the reaction Ru(acac)3* → Ru(acac)2* + acac* on Ru(0001) precovered with 1.3 acac per nm² (1.59 nm² cell, acac: acetylacetonate) was studied in harmonic transition-state theory on r2SCAN+rVV10//rev-vdW-DF2 (remark: the same calculation in rev-vdW-DF2 missed its lab check on clean surfaces' barriers; the barrier may be too high, as the path starts above the reactants' lowest state; DFT didn't follow the whole path; may be too fast, as any rise to the separated fragments isn't counted), where its decadic logarithm of the forward rate coefficient in s⁻¹ at 200 °C equals 3.5, its decadic logarithm of the forward rate coefficient in s⁻¹ at 300 °C equals 5.2 and its decadic logarithm of the forward rate coefficient in s⁻¹ at 400 °C equals 6.4.
Within harmonic transition-state theory on RPBE//rev-vdW-DF2, MoCl* dissociation to Mo* and Cl* on Mo(321) at a preadsorbed Si coverage of 16.2 nm⁻² (supercell area of 1.11 nm²) (remark: the surface itself rearranges) is found to have a decadic logarithm of the forward rate coefficient in s⁻¹ at 200 °C of 6.9, a decadic logarithm of the forward rate coefficient in s⁻¹ at 300 °C of 7.9 and a decadic logarithm of the forward rate coefficient in s⁻¹ at 400 °C of 8.5.